Computed values

orthorhombic NiTiSc (Pnma), (001) surface, 3.7 Å slab by vdW-DF2 → D(E) averaged from about 0.2 eV below to about 0.2 eV above EF 1.616 states/eV per atom
orthorhombic Cu2ScYO2TeSe (Imm2) by HSE06 (remark: doubtful: it includes the strain energy of another functional's geometry) → ΔE_mix vs. P4mm YScCu2O2Se2 and P4mm YScCu2O2Te2 9.897 meV atom⁻¹
tetragonal CoSc2Mg2 (I4/mmm), (101) surface, 12.3 Å slab by HSE06 (remark: doubtful: it includes the strain energy of another functional's geometry) → γ_surf 1.7 J/m^2
rhombohedral AuPd2V (R3m), (11-20) surface, 4.1 Å slab by HSE06 (remark: doubtful: it includes the strain energy of another functional's geometry) → γ_surf 1.4 J/m^2
tetragonal VTi3Zr2C6 (P4/mmm), Ta dopant on a Ti site (site 2 of 2), 1/12 substitution by PET-OMAD-S (machine-learned potential) → substitution energy E_sub -0.3 eV
rhombohedral AlAg2Ba (R-3m), (10-10) surface, 7.9 Å slab by HISS+SOC → work function 3.5 eV
rhombohedral SnPb2Mg2S5 (R3m) by HSE06 → volume 23 Å³/atom
La2Pd5Ge2 (P4/mmm), neutral Pd vacancy (12-fold site), 36-atom cell by r2SCAN → max. displacement of host atoms 0.291 Å
tetragonal UAsS (P4/nmm), (100) surface, 3.8 Å slab by LDA → D(E) averaged from about 0.2 eV below to about 0.2 eV above EF 2.209 states/eV per atom, spin polarisation near the Fermi level 95.95 %, highest spin magnetic moment among all atomic sites 1.029 μ_B
monoclinic ordered W0.5Mo0.5S0.5Se1.5 (Pm), 2D sheet, 2-layer-thick film by r2SCAN+D3(BJ) → hole conductivity effective mass (directional harmonic mean) 1.229 mₑ
trigonal VBaAsO6 (P312) by SevenNet-0 (machine-learned potential) (remark: without LO-TO splitting) → highest-frequency Γ mode without LO–TO splitting 659 cm-1
orthorhombic Sn3Cu4AgNi8 (Pmmm) by PBEsol → D(E) averaged from about 0.4 eV below to about 0.4 eV above EF 0.476 states/eV per atom
monoclinic Al2SeSCl2 (Pm) by PET-MAD-S 1.6+D3(BJ) (machine-learned potential) → B0 28 GPa
hexagonal AlRuTa8C6 (P-6m2), Sc dopant on a Ta site (site 2 of 4), doped with 12.5% scandium by HISS → D(E) averaged from about 0.4 eV below to about 0.4 eV above EF 0.267 states/eV per atom
orthorhombic Zn3AgAu4Ba2 (C222), Li dopant on a Zn site (4-fold site), 1/9 substitution by PBEsol → D(E) averaged from about 0.4 eV below to about 0.4 eV above EF 0.402 states/eV per atom
rhombohedral Rh3S8 (R-3), P dopant on a S site (4-fold site), 1/24 substitution by MS-B86bl → D(E) averaged from about 0.4 eV below to about 0.4 eV above EF 0.301 states/eV per atom
cubic AlCuIrTi (F-43m), neutral antisite Ti on the Al sublattice, simulation box of 32 atoms by HSE12s → D(E) averaged from about 0.4 eV below to about 0.4 eV above EF 0.538 states/eV per atom
tetragonal AlAg6Mg (P4/mmm), neutral Ag vacancy (site 1 of 2), simulation box of 32 atoms by PBEsol → D(E) averaged from about 0.4 eV below to about 0.4 eV above EF 0.297 states/eV per atom
monoclinic AlGaSSe2 (Cc), (010) surface, 11.5 Å slab by r2SCAN → γ_surf 0.4 J/m^2
monoclinic MoNbTi4Si2 (Pm) by r2SCAN → density 5.875 g/cm^3, average nearest-neighbor distance ⟨dNN⟩ 2.543 Å, a-axis length 4.964 Å, b-axis length 4.982 Å, c lattice constant 4.989 Å, β (conventional cell) 90.24 degrees
rhombohedral ordered SnSi2.5Ge0.5C3 (R3m), N dopant on a C site (site 4 of 6), 1/18 substitution by vdW-DF-cx → D(E) averaged from about 0.4 eV below to about 0.4 eV above EF 0.125 states/eV per atom
cubic BiHgBaRb (F-43m), (110) surface, 11.9 Å slab by MS-PBEl → computed direct band gap 0.955 eV
tetragonal Ir5Ru4V4 (I4/m), (100) surface, 9.7 Å slab by PBEsol → work function 4.6 eV
HfZr2TaN4 (P3m1), neutral Zr vacancy (site 1 of 2), 32-atom cell, from the pure elements by r2SCAN → defect formation enthalpy ΔHf 2.6 eV